First-principles data

- ordered Hf₀.₅Zr₀.₅O₂ in Pc, complex formed by a Zr monovacancy and a W-on-Hf substitution, polar orthorhombic phase, Hf and Zr in alternate (001) planes, charge -1, spin 1/2, about C1 symmetry, nucleus: W with 7 O at 1.82 to 2.38 Å, part of the defect, 4.86 Å from the atom with the most spin: HSE (remark: transition-metal guests' couplings missed their lab check; this charge is never the stable one; the isotropic part lacks core polarization; in a test radical the isotropic part was over 25% off the all-electron value) axial ¹⁸³W hyperfine coupling b (A∥ = a + 2b) 0.03 MHz
- indium gallium zinc oxide (InGaZnO₄) in P2/m, W-on-Ga substitution, Ga and Zn ordered in rows, charge +1, spin 1, about Cs symmetry, nucleus: W with 5 O at 1.88 to 2.14 Å, part of the defect and with the most spin: DD-PBE0 on HSE06 geometries (remark: transition-metal guests' couplings missed their lab check; the orbital term is left out, and may be large; the isotropic part lacks core polarization) axial ¹⁸³W hyperfine coupling b (A∥ = a + 2b) 16.2 MHz
- monoclinic hafnium dioxide, complex formed by a W-on-Hf substitution and a Si-on-Hf substitution, charge -1, spin 1/2, about C1 symmetry, nucleus: W with 7 O at 2.04 to 2.18 Å, part of the defect and with the most spin: r²SCAN on HSE06 geometries (remark: transition-metal guests' couplings missed their lab check; may be spin-contaminated; the orbital term is left out, and may be large; the isotropic part lacks core polarization; in a test radical the isotropic part was over 25% off the all-electron value) axial ¹⁸³W hyperfine coupling b (A∥ = a + 2b) -15.8 MHz